DFT results

When V₆CuPd (Pm3̄, cubic) is calculated with DFT-PBEsol, the density of states within about 0.2 eV of the Fermi energy is 1.497 states/eV per atom, the Voigt–Reuss–Hill shear modulus is 90.09 GPa, the VRH Young's modulus is 236.1 GPa, the elastic modulus C11 is 380.7 GPa, the elastic modulus C12 is 121.0 GPa and the elastic modulus C44 is 70.29 GPa.
We ran DFT (LDA) on NbSn₂S₆ (R3̄, rhombohedral) and found that its density of states within about 0.2 eV of the Fermi energy is 0.267 states/eV per atom.
We ran DFT (r2SCAN) on FeNi₂Te₄ (C2/m, monoclinic) (P = 2.5 GPa) (remark: doubtful: the average over energy may be far from the value at the Fermi level itself, and can even change the other way) and found that its density of states within about 0.2 eV of the Fermi energy is 0.702 states/eV per atom.
When V₂CSn MAX phase is calculated with mBEEF, the density of states within about 0.2 eV of the Fermi energy is 0.711 states/eV per atom.
When HfZrO (P3m1, trigonal) is calculated with WC, the density of states within about 0.2 eV of the Fermi energy is 0.280 states/eV per atom and the ⟨vF⟩ is 5.476 10⁵ m/s.
When Ba₂TaSnO₆ (P4/mmm, tetragonal) (P = 12 GPa) is calculated with HSE03, the density of states within about 0.2 eV of the Fermi energy is 0.239 states/eV per atom.
When TiRh₅ (Cmmm, orthorhombic) (P = 15 GPa) is calculated with DFT (LDA), the density of states within about 0.2 eV of the Fermi energy is 0.971 states/eV per atom.
We ran WC on TiNbVW (F4̄3m, cubic) (under biaxial strain of +0.75% in the (001) plane) and found that its density of states within about 0.2 eV of the Fermi energy is 1.699 states/eV per atom and its ⟨vF⟩ is 3.762 10⁵ m/s.